First-principles data

Crystal  Case  Theory  Remark  Nuclear quadrupole interaction constant C_Q(¹¹⁵In) [MHz]
amorphous form of InGaZnO4  In atom (bonded to 6 O; to 5 O without the defect; 3.92 Å from the defect) at an O vacancy (charge +2; the missing O was bonded to 2 Ga and 1 Zn; nearest metals Ga at 2.1 Å, Zn at 2.2 Å, Ga at 2.6 Å, Zn at 3.0 Å and In at 3.2 Å)  HSE06 on r2SCAN geometries  such values missed their lab check, which had only other elements; a learned potential made the glass  161